The Si_Zr defect in m-O2Zr (net spin 0 μB at charge 0 and 1 μB at charge -1, in a metastable form at charge 0) was studied in r²SCAN (remark: other motions may carry the capture; the host also self-traps holes; from an extrapolated curve; such barriers missed their lab check, and real ones can be far lower), where its Marcus capture barrier (hole capture at charge -1) equals 0.71 eV.
The B_i defect in baddeleyite-type HfO2 (net spin 0 μB at charge +3 and 1 μB at charge +2, in a metastable form at charge +3) was studied in HISS (remark: one charge is never the lowest (negative U); the host also self-traps holes; from an extrapolated curve; such barriers missed their lab check, and real ones can be far lower), where its Marcus capture barrier (hole capture at charge +2) equals 0.89 eV.
The Pt_Si defect in diamond cubic Si (space group Fd-3m) (net spin 0 μB at charge +2 and 1 μB at charge +1) was studied in DD-r2SCAN (remark: such barriers missed their lab check, and real ones can be far lower), where its Marcus capture barrier (electron capture at charge +2) equals 2.06 eV, its classical capture barrier from the configuration-coordinate curves (hole capture at charge +1) equals 0.01 eV and its Marcus capture barrier (hole capture at charge +1) equals 0.01 eV.
The Ga_N defect in alpha-GaN (net spin 1 μB at charge +3 and 2 μB at charge +2, in a metastable form at charge +2) was studied in DD-r2SCAN (remark: one charge is never the lowest (negative U); one vibration describes it poorly; other motions may carry the capture; such barriers missed their lab check, and real ones can be far lower), where its Marcus capture barrier (hole capture at charge +2) equals 0.00 eV.
Within DD-r2SCAN, the Mo_Si defect in 4H-CSi (on the quasi-cubic site of Si, net spin 1 μB at charge +1 and 2 μB at charge 0) (remark: such barriers missed their lab check, and real ones can be far lower) is found to have a Marcus capture barrier (hole capture at charge 0) of 0.61 eV.
Interstitial O in alpha-quartz SiO2 (space group P3221) (net spin 1 μB at charge -1 and 0 μB at charge -2, in a metastable form at charge -2) was studied in r²SCAN (remark: other motions may carry the capture; the carrier changes its orbital on the way; such barriers missed their lab check, and real ones can be far lower), where its Marcus capture barrier (hole capture at charge -2) equals 0.56 eV.
Within DD-r2SCAN, the S_O defect in bixbyite In2O3 (space group Ia-3) (net spin 0 μB at charge +4 and 1 μB at charge +3, in a metastable form at charge +4) (remark: the same atoms are lower as another defect; one charge is never the lowest (negative U); one vibration describes it poorly; the host also self-traps holes; from an extrapolated curve; such barriers missed their lab check, and real ones can be far lower) is found to have a Marcus capture barrier (hole capture at charge +3) of 0.28 eV.
Within DD-r2SCAN, the v_As–Si_Ga center in zincblende AsGa (space group F-43m) (net spin 0 μB at charge 0 and 1 μB at charge -1) (remark: the same atoms are lower as another defect; other motions may carry the capture; such barriers missed their lab check, and real ones can be far lower) is found to have a Marcus capture barrier (hole capture at charge -1) of 0.26 eV.